{"compound": "α-cristobalite SiO₂(101) surface with 4.9 single silanol groups per nm²", "system": "Hf atom (in Cl2HfO; bonded to O and 2 Cl, and to 2 O of the surface) of the adsorbed product of the step O-HfCl3* + O → O-HfOCl2* + Cl (earlier: HfCl4 binds at O-H and loses Cl as HCl), θ = 0.61 nm⁻²", "method": "r2SCAN ΔSCF on r2SCAN+rVV10 geometries", "remark": "not checked against measurements; the product may have lower forms; less sure, as electrons probably drifted into a level that the hole pulls down; less sure for a transition metal in a compound", "Hf 4f7/2 CLS relative to Hf coordinated to 4 Cl in an isolated HfCl₄ molecule [eV]": -1.18, "final-state component ΔE_final of the Hf 4f7/2 shift from Hf bonded to 4 Cl in HfCl₄ gas [eV]": -0.52}